| compound | space group | system | functional | calculated direct band gap [eV] |
|---|---|---|---|---|
| Mg2CuInS4 | I-42m | (100) surface, 11.2 Å film | HSEsol | 2.468 |
| Cs3H2F | I4/mmm | (110) surface, 12.2 Å film | hybrid DFT (HSE06) | 3.523 |